{"formula": "(110)-oriented intermetallic Ta2RuNiSn2 surface", "sg": "I-42d", "case": "8.6 Å film", "xc": "LAK", "remark": "doubtful: it includes the strain energy of another functional's geometry", "surface energy [J/m2]": 1.88}
{"formula": "rubidium thallium bromide Rb2TlBr3", "sg": "Immm", "case": "(100) face, 9.5 Å film", "xc": "HSE12", "calculated band gap [eV]": 4.73}
{"formula": "tantalum molybdenum selenide TaMo3Se8", "sg": "Pm", "case": "two-dimensional structure, 2 layers", "xc": "r2SCAN+rVV10", "cleavage energy [J/m2]": 0.42}
{"formula": "Sr3SnGe2F18", "sg": "R32", "xc": "HSE06", "volume [Å³/atom]": 16.1}
{"formula": "hafnium tin sulfide HfSnS4", "sg": "Imma", "case": "substitutional Al on the Hf site, 1 in 4", "xc": "r²SCAN", "lattice constant a [Å]": 7.111, "lattice constant b [Å]": 7.400, "lattice constant c [Å]": 10.45, "mean distance from the doped site to its 6 nearest neighbours [Å]": 2.445, "change in volume per atom [%]": -2.390}
{"formula": "vanadium rhodium arsenide VRhAs", "case": "(100)-oriented film, about 12 Å thick, with Sb for the outermost As", "xc": "PBEsol", "remark": "doubtful", "magnetic moment [μB/atom]": 0.03}
{"formula": "yttrium platinum germanide YPt4Ge", "sg": "Pmma", "xc": "PET-OMAD-S (machine-learned potential)", "lowest optical phonon at the zone centre (negative if imaginary) [cm⁻¹]": 46.40}
{"formula": "InAlO2", "sg": "R-3m", "xc": "HSE12s", "calculated gap between filled and empty levels [eV]": 0.037}
{"formula": "Sr2Pd4P3", "sg": "I-4m2", "xc": "HSE06", "calculated band gap [eV]": 0.00}
{"formula": "Na2LiTlCl6", "sg": "R3", "case": "neutral Na-on-Tl antisite, 40-atom cell", "xc": "PBEsol", "calculated widest gap near the Fermi level [eV]": 3.204, "calculated gap between filled and empty levels [eV]": 0.563}
{"formula": "LiBi3O4At2", "sg": "Amm2", "xc": "PBEsol", "bulk modulus [GPa]": 43}
{"formula": "half-Heusler VRuSb", "sg": "F-43m", "case": "(110) surface, 12.7 Å film", "xc": "PBEsol", "electron affinity [eV]": 4.11}
{"formula": "Y3Cu2Ga7", "sg": "R-3m", "case": "neutral B interstitial, 48-atom cell", "xc": "SOGGA", "density of states within about 0.4 eV of the Fermi level [states/eV per atom]": 0.334}
{"formula": "Nb3As2P", "sg": "Imm2", "case": "neutral As-on-P antisite, 36-atom cell", "xc": "HSE12", "density of states within about 0.4 eV of the Fermi level [states/eV per atom]": 0.151}
{"formula": "Cd2Zn4SeTe5", "sg": "P1", "case": "neutral Te vacancy (site 5 of 5), 24-atom cell, from the pure elements", "xc": "PBEsol+D3(BJ)", "remark": "doubtful: it includes the strain energy of another functional's geometry", "formation energy [eV]": 3.03}
{"formula": "In5Ga2AsSb6", "sg": "P1", "case": "neutral As-on-Ga antisite (next to 4 Sb), 28-atom cell, from the pure elements", "xc": "PBEsol", "formation energy [eV]": 1.31}